Simulation summary

Ba2PtAu3Sn4 (P-4m2) / r2SCAN meta-GGA / total DOS at the Fermi energy calculated with SOC 0.48 per eV per atom
Ni1 Pt1 W1 (No. 44) / r2SCAN meta-GGA / total DOS at the Fermi energy calculated with SOC 0.53 per eV per atom / cohesive energy with SOC 5.97 eV atom⁻¹
Sn3 Sr2 Zn2 (No. 63) / r2SCAN meta-GGA / total DOS at the Fermi energy calculated with SOC 0.28 per eV per atom
Al2 K1 Rb1 Sn2 (No. 99) / r2SCAN meta-GGA / total DOS at the Fermi energy calculated with SOC 0.15 per eV per atom
Co1 N1 Ni2 Pt1 (No. 123) / r2SCAN meta-GGA / total DOS at the Fermi energy calculated with SOC 0.83 per eV per atom / cohesive energy with SOC 4.76 eV atom⁻¹
Sc2Ru5SnB2 (P4/mbm) / r2SCAN meta-GGA / total DOS at the Fermi energy calculated with SOC 0.78 per eV per atom
Ru1 Sc1 Sn4 (No. 140) / r2SCAN meta-GGA / total DOS at the Fermi energy calculated with SOC 0.47 per eV per atom
antimony phosphide (No. 12) / r²SCAN+rVV10 / total DOS at the Fermi energy calculated with SOC 0.23 per eV per atom